Calculated properties

Mg2CdZnSeS3 (Cm)
functional: DFT-r2SCAN
maximum zone-centre vibrational frequency of the computational cell: 354.4 1/cm
formation energy referenced to the Cm phases of Mg2CdZnSe4 and Mg2CdZnS4: 4.504 meV per atom

InBi (F-43m)
functional: PBEsol+D3(BJ)
ΔH_f: 0.1 eV per atom